Calculated properties

- gas-phase silylation reaction WOCl4 + Si2H6 → WO(SiH3)Cl3 + SiH3Cl: ωB97X-D3(BJ) r_W–Si (new bond in product 1) 2.57 Å, BO_Mayer(W–Si) of the new bond in product 1 0.90, Hirshfeld charge q(W) in the first product 0.58 e, distance between the newly bonded Si and Cl atoms in the second product 2.05 Å, Mayer's bond order for the new silicon-chlorine bond in the second-listed product 1.13, charge on the silicon centre in the second product by Hirshfeld partitioning 0.34 e
- the gas-phase silylation WBr5 + SiH4 → W(SiH3)Br4 + HBr: ωB97X-D3(BJ) r_W–Si (new bond in product 1) 2.55 Å, BO_Mayer(W–Si) of the new bond in product 1 0.93, Hirshfeld charge q(W) in the first product 0.31 e, distance between the newly bonded H and Br atoms in the second product 1.42 Å, Mayer's bond order for the new hydrogen-bromine bond in the second-listed product 0.99
- the gas-phase reaction WCl5 + SiH(OSiH3)3 → W(Si(OSiH3)3)Cl4 + HCl, second reactant: a molecular model of a hydride; surface modeled: silica: ωB97X-D3(BJ) (remark: the new group bends back onto the metal, which a surface may not allow) r_W–Si (new bond in product 1) 2.46 Å, BO_Mayer(W–Si) of the new bond in product 1 0.91, Hirshfeld charge q(W) in the first product 0.39 e
- gas-phase silylation reaction WBr5 + Si2H6 → W(SiH3)Br4 + SiH3Br: ωB97X-D3(BJ) r_W–Si (new bond in product 1) 2.55 Å, BO_Mayer(W–Si) of the new bond in product 1 0.93, Hirshfeld charge q(W) in the first product 0.31 e, distance between the newly bonded Si and Br atoms in the second product 2.21 Å, Mayer's bond order for the new silicon-bromine bond in the second-listed product 1.13, charge on the silicon centre in the second product by Hirshfeld partitioning 0.31 e